DFT results

Task: estimate the LAK on r2SCAN geometries result for an O atom (bonded to 1 Ga and 3 Zn at 1.92 to 2.13 Å) in a-InGaZnO4 (cooling rate 270 K/ps) (quenched structure 5, no defects) (remark: such values missed their lab check; a learned potential made the glass).
Answer: C_Q(¹⁷O) 1.12 MHz